Calculated properties

| crystal | system | method | remark | result |
|---|---|---|---|---|
| amorphous SiO₂ surface bearing 4.1 OH groups per nm² | reaction O-[C6H12BO2]* + MoO2Cl2 → O-MoOCl2(O[C6H12BO2])* at a full inhibitor layer of pinacolborane (bound by HBpin + H* → BC6H12O2* + H2; 2.8 per nm²), in-plane cell area 1.45 nm², pressure of the gas 10 Pa | transition-state theory on rev-vdW-DF2//r2SCAN+rVV10 | not checked against measurements; an unconfirmed saddle; one patch of a glass that a learned potential made; the product can fall back, so it assumes a further step that takes 1 s; the reference layer relaxed to a lower form; the slab has a lower form; with estimated vibrations | log10 of net reaction events per site per second at 250 °C, disregarding competing reactions -14.3; log10 of net reaction events per site per second at 400 °C, disregarding competing reactions -14.1; log10 of net reaction events per site per second at 550 °C, disregarding competing reactions -14.0 |
| amorphous Si₃N₄ surface with 4.3 NH₂ nm⁻² and 4.3 NH nm⁻² | reaction Ru(tmm)(CO)3 → Ru(tmm)(CO)2* + CO (Ru(tmm)(CO)3 = tricarbonyl(trimethylenemethane)ruthenium) at a full inhibitor layer of butanoic acid (bound by nPrCOOH + NH2* → C4H7O2* + NH3; 4.3 per nm²), in-plane cell area 1.16 nm², pressure of the gas 10 Pa | transition-state theory on HSE06-D3(BJ)//r2SCAN+rVV10 | not checked against measurements; from a constrained structure, not a true saddle; its edge-sharing tetrahedra may be unusually reactive; one patch of a glass that a learned potential made; the final products' energy is unknown; the slab has a lower form; with estimated vibrations | log10 of net reaction events per site per second at 150 °C, disregarding competing reactions -38.0; log10 of net reaction events per site per second at 250 °C, disregarding competing reactions -30.8; log10 of net reaction events per site per second at 350 °C, disregarding competing reactions -25.8 |